DFT results

Formula & Space group & Method & Formation energy per atom [eV per atom] \\
\hline
CaPdH2 & P4/mmm & r²SCANh & -0.62 \\